Simulation summary

formula; symmetry; case; theory; volume [Å³ per atom]
copper nickel chromium sulfide CuNiCrS4; I222; -; rVV10; 19
PdCoO2 delafossite; -; +0.75% uniaxial strain along [1-100]; MACE-MPA-0 (machine-learned potential); 11